Calculated properties

Crystal & Symmetry & Theory & Remark & Result & experiment \\
\hline
LiTaSiO5 & P21/c & DFT (r2SCAN) & - & lattice thermal conductivity along the a axis at 300 K from the Boltzmann transport equation with r2SCAN 9.31 W m⁻¹ K⁻¹; κL along b at 300 K (r2SCAN, phonon BTE) 4.61 W m⁻¹ K⁻¹; κL along c at 300 K (r2SCAN-BTE) 8.34 W m⁻¹ K⁻¹; κ-weighted median phonon MFP (r2SCAN, BTE, 300 K) 36.0 nm; κL (avg., isotopically pure, 300 K, r2SCAN-BTE) 7.52 W m⁻¹ K⁻¹; relative weight of four-phonon processes in the scattering of heat-conducting phonons at 300 K (r2SCAN Boltzmann transport) 7.9 % & - \\
B1 MgSe & - & DFT (r2SCAN) & - & lattice thermal conductivity along the a axis at 300 K from the Boltzmann transport equation with r2SCAN 10.75 W m⁻¹ K⁻¹; κL along b at 300 K (r2SCAN, phonon BTE) 10.75 W m⁻¹ K⁻¹; κL along c at 300 K (r2SCAN-BTE) 10.75 W m⁻¹ K⁻¹; κ-weighted median phonon MFP (r2SCAN, BTE, 300 K) 86.9 nm; κL (avg., isotopically pure, 300 K, r2SCAN-BTE) 11.12 W m⁻¹ K⁻¹; relative weight of four-phonon processes in the scattering of heat-conducting phonons at 300 K (r2SCAN Boltzmann transport) 20.4 % & - \\
ZnBe2Se3 & #9 & DFT (r2SCAN) & - & lattice thermal conductivity along the a axis at 300 K from the Boltzmann transport equation with r2SCAN 20.16 W m⁻¹ K⁻¹; κL along b at 300 K (r2SCAN, phonon BTE) 17.58 W m⁻¹ K⁻¹; κL along c at 300 K (r2SCAN-BTE) 20.32 W m⁻¹ K⁻¹; κ-weighted median phonon MFP (r2SCAN, BTE, 300 K) 203.4 nm; κL (avg., isotopically pure, 300 K, r2SCAN-BTE) 20.97 W m⁻¹ K⁻¹; relative weight of four-phonon processes in the scattering of heat-conducting phonons at 300 K (r2SCAN Boltzmann transport) 5.9 % & - \\
LiVF3 & #161 & DFT (r2SCAN) & without scattering by spins & lattice thermal conductivity along the a axis at 300 K from the Boltzmann transport equation with r2SCAN 3.34 W m⁻¹ K⁻¹; κL along b at 300 K (r2SCAN, phonon BTE) 3.34 W m⁻¹ K⁻¹; κL along c at 300 K (r2SCAN-BTE) 3.63 W m⁻¹ K⁻¹; κL (avg., isotopically pure, 300 K, r2SCAN-BTE) 3.45 W m⁻¹ K⁻¹; lattice thermal conductivity along the most conductive direction at 300 K (BTE, r2SCAN) 3.63 W m⁻¹ K⁻¹ & - \\
Mg2GeO4 & C2/m & DFT (r2SCAN) & - & lattice thermal conductivity along the a axis at 300 K from the Boltzmann transport equation with r2SCAN 11.10 W m⁻¹ K⁻¹; κL along b at 300 K (r2SCAN, phonon BTE) 12.15 W m⁻¹ K⁻¹; κL along c at 300 K (r2SCAN-BTE) 13.04 W m⁻¹ K⁻¹; κ-weighted median phonon MFP (r2SCAN, BTE, 300 K) 59.8 nm; κL (avg., isotopically pure, 300 K, r2SCAN-BTE) 12.74 W m⁻¹ K⁻¹; relative weight of four-phonon processes in the scattering of heat-conducting phonons at 300 K (r2SCAN Boltzmann transport) 5.5 % & - \\
AgGaSeS & #9 & r2SCAN+rVV10 & - & lattice thermal conductivity along the a axis at 300 K from the Boltzmann transport equation with r2SCAN 0.63 W m⁻¹ K⁻¹; κL along b at 300 K (r2SCAN, phonon BTE) 0.56 W m⁻¹ K⁻¹; κL along c at 300 K (r2SCAN-BTE) 0.69 W m⁻¹ K⁻¹; κ-weighted median phonon MFP (r2SCAN, BTE, 300 K) 3.4 nm; κL (avg., isotopically pure, 300 K, r2SCAN-BTE) 0.62 W m⁻¹ K⁻¹; relative weight of four-phonon processes in the scattering of heat-conducting phonons at 300 K (r2SCAN Boltzmann transport) 31.6 % & - \\
Mg3In2Se6 & #146 & r2SCAN+rVV10 & - & lattice thermal conductivity along the a axis at 300 K from the Boltzmann transport equation with r2SCAN 3.21 W m⁻¹ K⁻¹; κL along b at 300 K (r2SCAN, phonon BTE) 3.21 W m⁻¹ K⁻¹; κL along c at 300 K (r2SCAN-BTE) 3.88 W m⁻¹ K⁻¹; κ-weighted median phonon MFP (r2SCAN, BTE, 300 K) 80.7 nm; κL (avg., isotopically pure, 300 K, r2SCAN-BTE) 3.48 W m⁻¹ K⁻¹; relative weight of four-phonon processes in the scattering of heat-conducting phonons at 300 K (r2SCAN Boltzmann transport) 9.5 % & - \\
wurtzite ZnO & - & DFT (r2SCAN) & - & lattice thermal conductivity along the a axis at 300 K from the Boltzmann transport equation with r2SCAN 46.57 W m⁻¹ K⁻¹; κL along b at 300 K (r2SCAN, phonon BTE) 46.57 W m⁻¹ K⁻¹; κL along c at 300 K (r2SCAN-BTE) 53.28 W m⁻¹ K⁻¹; κ-weighted median phonon MFP (r2SCAN, BTE, 300 K) 120.3 nm; κL (avg., isotopically pure, 300 K, r2SCAN-BTE) 54.10 W m⁻¹ K⁻¹; relative weight of four-phonon processes in the scattering of heat-conducting phonons at 300 K (r2SCAN Boltzmann transport) 14.0 % & thermal conductivity 60 W/(m K) (wurtzite, in the basal plane), thermal conductivity 54 W/(m K) (single crystal, along c, 300 K) \\
EuBr2 & #58 & DFT (r2SCAN) & without scattering by spins & lattice thermal conductivity along the a axis at 300 K from the Boltzmann transport equation with r2SCAN 0.55 W m⁻¹ K⁻¹; κL along b at 300 K (r2SCAN, phonon BTE) 0.67 W m⁻¹ K⁻¹; κL along c at 300 K (r2SCAN-BTE) 0.72 W m⁻¹ K⁻¹; κL (avg., isotopically pure, 300 K, r2SCAN-BTE) 0.65 W m⁻¹ K⁻¹; lattice thermal conductivity along the most conductive direction at 300 K (BTE, r2SCAN) 0.72 W m⁻¹ K⁻¹ & - \\
LiAlTe2 & I-42d & DFT (r2SCAN) & - & lattice thermal conductivity along the a axis at 300 K from the Boltzmann transport equation with r2SCAN 6.41 W m⁻¹ K⁻¹; κL along b at 300 K (r2SCAN, phonon BTE) 6.41 W m⁻¹ K⁻¹; κL along c at 300 K (r2SCAN-BTE) 8.59 W m⁻¹ K⁻¹; κ-weighted median phonon MFP (r2SCAN, BTE, 300 K) 115.1 nm; κL (avg., isotopically pure, 300 K, r2SCAN-BTE) 7.44 W m⁻¹ K⁻¹; relative weight of four-phonon processes in the scattering of heat-conducting phonons at 300 K (r2SCAN Boltzmann transport) 14.4 % & - \\
Mn3PdS6 & #148 & DFT (r2SCAN) & without scattering by electrons or spins; metallic, and in good metals electrons carry most of the heat; the lattice part leaves out scattering by electrons, so may be too high & lattice thermal conductivity along the a axis at 300 K from the Boltzmann transport equation with r2SCAN 3.42 W m⁻¹ K⁻¹; κL along b at 300 K (r2SCAN, phonon BTE) 3.42 W m⁻¹ K⁻¹; κL along c at 300 K (r2SCAN-BTE) 2.02 W m⁻¹ K⁻¹; κL (avg., isotopically pure, 300 K, r2SCAN-BTE) 2.97 W m⁻¹ K⁻¹; lattice thermal conductivity along the most conductive direction at 300 K (BTE, r2SCAN) 3.42 W m⁻¹ K⁻¹ & - \\
ordered InSb0.875As0.125 & #216 & DFT (r2SCAN) & without scattering by electrons; metallic, and in good metals electrons carry most of the heat; the lattice part leaves out scattering by electrons, so may be too high & lattice thermal conductivity along the a axis at 300 K from the Boltzmann transport equation with r2SCAN 12.25 W m⁻¹ K⁻¹; κL along b at 300 K (r2SCAN, phonon BTE) 12.25 W m⁻¹ K⁻¹; κL along c at 300 K (r2SCAN-BTE) 12.25 W m⁻¹ K⁻¹; κL (avg., isotopically pure, 300 K, r2SCAN-BTE) 12.33 W m⁻¹ K⁻¹; lattice thermal conductivity along the most conductive direction at 300 K (BTE, r2SCAN) 12.25 W m⁻¹ K⁻¹ & - \\
Cu2HgSiTe3S & Cm & r2SCAN+rVV10 & - & lattice thermal conductivity along the a axis at 300 K from the Boltzmann transport equation with r2SCAN 1.47 W m⁻¹ K⁻¹; κL along b at 300 K (r2SCAN, phonon BTE) 1.37 W m⁻¹ K⁻¹; κL along c at 300 K (r2SCAN-BTE) 1.22 W m⁻¹ K⁻¹; κ-weighted median phonon MFP (r2SCAN, BTE, 300 K) 27.5 nm; κL (avg., isotopically pure, 300 K, r2SCAN-BTE) 1.30 W m⁻¹ K⁻¹; relative weight of four-phonon processes in the scattering of heat-conducting phonons at 300 K (r2SCAN Boltzmann transport) 21.1 % & - \\
YIn(BO3)2 & #148 & DFT (r2SCAN) & - & lattice thermal conductivity along the a axis at 300 K from the Boltzmann transport equation with r2SCAN 11.02 W m⁻¹ K⁻¹; κL along b at 300 K (r2SCAN, phonon BTE) 11.02 W m⁻¹ K⁻¹; κL along c at 300 K (r2SCAN-BTE) 9.34 W m⁻¹ K⁻¹; κ-weighted median phonon MFP (r2SCAN, BTE, 300 K) 45.5 nm; κL (avg., isotopically pure, 300 K, r2SCAN-BTE) 10.56 W m⁻¹ K⁻¹; relative weight of four-phonon processes in the scattering of heat-conducting phonons at 300 K (r2SCAN Boltzmann transport) 4.9 % & - \\
rhombohedral BiAlO3 & R3c & DFT (r2SCAN) & - & lattice thermal conductivity along the a axis at 300 K from the Boltzmann transport equation with r2SCAN 4.59 W m⁻¹ K⁻¹; κL along b at 300 K (r2SCAN, phonon BTE) 4.59 W m⁻¹ K⁻¹; κL along c at 300 K (r2SCAN-BTE) 4.80 W m⁻¹ K⁻¹; κ-weighted median phonon MFP (r2SCAN, BTE, 300 K) 40.0 nm; κL (avg., isotopically pure, 300 K, r2SCAN-BTE) 4.66 W m⁻¹ K⁻¹; relative weight of four-phonon processes in the scattering of heat-conducting phonons at 300 K (r2SCAN Boltzmann transport) 16.1 % & - \\
ordered CdGe0.5Si0.5P2 & #82 & DFT (r2SCAN) & - & lattice thermal conductivity along the a axis at 300 K from the Boltzmann transport equation with r2SCAN 13.32 W m⁻¹ K⁻¹; κL along b at 300 K (r2SCAN, phonon BTE) 13.32 W m⁻¹ K⁻¹; κL along c at 300 K (r2SCAN-BTE) 12.36 W m⁻¹ K⁻¹; κ-weighted median phonon MFP (r2SCAN, BTE, 300 K) 501.6 nm; κL (avg., isotopically pure, 300 K, r2SCAN-BTE) 13.31 W m⁻¹ K⁻¹; relative weight of four-phonon processes in the scattering of heat-conducting phonons at 300 K (r2SCAN Boltzmann transport) 9.6 % & - \\
ordered In1.5Ga0.5O3 & #148 & DFT (r2SCAN) & - & lattice thermal conductivity along the a axis at 300 K from the Boltzmann transport equation with r2SCAN 12.45 W m⁻¹ K⁻¹; κL along b at 300 K (r2SCAN, phonon BTE) 12.45 W m⁻¹ K⁻¹; κL along c at 300 K (r2SCAN-BTE) 10.46 W m⁻¹ K⁻¹; κ-weighted median phonon MFP (r2SCAN, BTE, 300 K) 111.1 nm; κL (avg., isotopically pure, 300 K, r2SCAN-BTE) 11.80 W m⁻¹ K⁻¹; relative weight of four-phonon processes in the scattering of heat-conducting phonons at 300 K (r2SCAN Boltzmann transport) 3.3 % & - \\
Al5Sb3Te3 & #25 & DFT (r2SCAN) & - & lattice thermal conductivity along the a axis at 300 K from the Boltzmann transport equation with r2SCAN 13.46 W m⁻¹ K⁻¹; κL along b at 300 K (r2SCAN, phonon BTE) 5.46 W m⁻¹ K⁻¹; κL along c at 300 K (r2SCAN-BTE) 7.24 W m⁻¹ K⁻¹; κ-weighted median phonon MFP (r2SCAN, BTE, 300 K) 57.6 nm; κL (avg., isotopically pure, 300 K, r2SCAN-BTE) 9.15 W m⁻¹ K⁻¹; relative weight of four-phonon processes in the scattering of heat-conducting phonons at 300 K (r2SCAN Boltzmann transport) 18.0 % & - \\
SrCa4(PO4)3F & P63 & DFT (r2SCAN) & - & lattice thermal conductivity along the a axis at 300 K from the Boltzmann transport equation with r2SCAN 1.37 W m⁻¹ K⁻¹; κL along b at 300 K (r2SCAN, phonon BTE) 1.37 W m⁻¹ K⁻¹; κL along c at 300 K (r2SCAN-BTE) 1.66 W m⁻¹ K⁻¹; κ-weighted median phonon MFP (r2SCAN, BTE, 300 K) 7.6 nm; κL (avg., isotopically pure, 300 K, r2SCAN-BTE) 1.48 W m⁻¹ K⁻¹; relative weight of four-phonon processes in the scattering of heat-conducting phonons at 300 K (r2SCAN Boltzmann transport) 22.3 % & - \\
Cd2SiO4 & #62 & DFT (r2SCAN) & - & lattice thermal conductivity along the a axis at 300 K from the Boltzmann transport equation with r2SCAN 1.81 W m⁻¹ K⁻¹; κL along b at 300 K (r2SCAN, phonon BTE) 2.39 W m⁻¹ K⁻¹; κL along c at 300 K (r2SCAN-BTE) 1.74 W m⁻¹ K⁻¹; κ-weighted median phonon MFP (r2SCAN, BTE, 300 K) 38.8 nm; κL (avg., isotopically pure, 300 K, r2SCAN-BTE) 1.99 W m⁻¹ K⁻¹; relative weight of four-phonon processes in the scattering of heat-conducting phonons at 300 K (r2SCAN Boltzmann transport) 24.9 % & - \\
Cu2ScSe3 & #12 & DFT (r2SCAN) & without scattering by electrons; metallic, and in good metals electrons carry most of the heat; the lattice part leaves out scattering by electrons, so may be too high & lattice thermal conductivity along the a axis at 300 K from the Boltzmann transport equation with r2SCAN 1.99 W m⁻¹ K⁻¹; κL along b at 300 K (r2SCAN, phonon BTE) 2.43 W m⁻¹ K⁻¹; κL along c at 300 K (r2SCAN-BTE) 1.29 W m⁻¹ K⁻¹; κL (avg., isotopically pure, 300 K, r2SCAN-BTE) 1.94 W m⁻¹ K⁻¹; lattice thermal conductivity along the most conductive direction at 300 K (BTE, r2SCAN) 2.43 W m⁻¹ K⁻¹ & - \\
BaAuO2 & #12 & DFT (r2SCAN) & - & lattice thermal conductivity along the a axis at 300 K from the Boltzmann transport equation with r2SCAN 5.17 W m⁻¹ K⁻¹; κL along b at 300 K (r2SCAN, phonon BTE) 2.57 W m⁻¹ K⁻¹; κL along c at 300 K (r2SCAN-BTE) 2.78 W m⁻¹ K⁻¹; κ-weighted median phonon MFP (r2SCAN, BTE, 300 K) 12.9 nm; κL (avg., isotopically pure, 300 K, r2SCAN-BTE) 3.52 W m⁻¹ K⁻¹; relative weight of four-phonon processes in the scattering of heat-conducting phonons at 300 K (r2SCAN Boltzmann transport) 9.6 % & - \\
NaLaSe4 & #125 & r2SCAN+rVV10 & - & lattice thermal conductivity along the a axis at 300 K from the Boltzmann transport equation with r2SCAN 1.95 W m⁻¹ K⁻¹; κL along b at 300 K (r2SCAN, phonon BTE) 1.95 W m⁻¹ K⁻¹; κL along c at 300 K (r2SCAN-BTE) 0.78 W m⁻¹ K⁻¹; κ-weighted median phonon MFP (r2SCAN, BTE, 300 K) 14.2 nm; κL (avg., isotopically pure, 300 K, r2SCAN-BTE) 1.57 W m⁻¹ K⁻¹; relative weight of four-phonon processes in the scattering of heat-conducting phonons at 300 K (r2SCAN Boltzmann transport) 10.0 % & - \\
Y3ONS2 & C2/m & DFT (r2SCAN) & - & lattice thermal conductivity along the a axis at 300 K from the Boltzmann transport equation with r2SCAN 6.60 W m⁻¹ K⁻¹; κL along b at 300 K (r2SCAN, phonon BTE) 11.18 W m⁻¹ K⁻¹; κL along c at 300 K (r2SCAN-BTE) 5.22 W m⁻¹ K⁻¹; κ-weighted median phonon MFP (r2SCAN, BTE, 300 K) 54.5 nm; κL (avg., isotopically pure, 300 K, r2SCAN-BTE) 7.69 W m⁻¹ K⁻¹; relative weight of four-phonon processes in the scattering of heat-conducting phonons at 300 K (r2SCAN Boltzmann transport) 6.5 % & - \\